Simulation summary

DFT (r2SCAN) predicts that MoS2-type ReN2 [P6_3/mmc, hexagonal] has a net magnetization of 0.00 Bohr magnetons per atom.
DFT (r2SCAN) gives Cu7MgRh6O14 [P-1, triclinic] (remark: the magnetic order is undecided) a net magnetization of 0.04 Bohr magnetons per atom.
DFT (r2SCAN) gives NbV2O3 [P4/mmm, tetragonal] a net magnetization of 0.00 Bohr magnetons per atom.
DFT (r2SCAN) predicts that InSi6 [P-3m1, trigonal] has a net magnetization of 0.00 Bohr magnetons per atom.
DFT (r2SCAN) gives La5Ni2As [P2_1/m, monoclinic] (remark: the magnetic order is undecided) a net magnetization of 0.01 Bohr magnetons per atom.
r2SCAN+rVV10 gives AlTaWO7 [Cc, monoclinic] a net magnetization of 0.00 Bohr magnetons per atom.
DFT (r2SCAN) gives GaMo3N5 [Pna2_1, orthorhombic] a net magnetization of 0.00 Bohr magnetons per atom.
DFT (r2SCAN) gives MgHfCu4 [F-43m, cubic] a net magnetization of 0.00 Bohr magnetons per atom.